Simulation summary

DFT (r2SCAN) run on magnesium cadmium zinc telluride (MgCd4ZnTe6) in Cm, Sb_Cd defect (site 4 of 4), 1/12 substitution (remark: doubtful: it includes the strain energy of another functional's geometry) finished: substitution energy = 2.47 eV
DFT (LDA) run on Ag5Zn8 in I-43m, Cd substituting for Zn (12-fold site), 1 in 16 (remark: doubtful: it includes the strain energy of another functional's geometry) finished: substitution energy = 0.13 eV
DFT (r2SCAN) run on SiGe5N8 in Pm, O_N defect (site 1 of 8), 1/16 substitution finished: substitution energy = -0.15 eV
DFT (PBEsol) run on cadmium mercury telluride (CdHg4Te5) in Cm, S_Te defect (site 4 of 5), 1/15 substitution finished: substitution energy = 0.09 eV